First-principles data

r2SCAN gives Lu4NiGa12 (space group Im-3m) an electronic density of states at the Fermi level N(E_F) of 0.16 per eV per atom.

r2SCAN predicts that FeGe3Ir4Y2 (space group P-4m2, #115) has an electronic density of states at the Fermi level N(E_F) of 0.47 per eV per atom.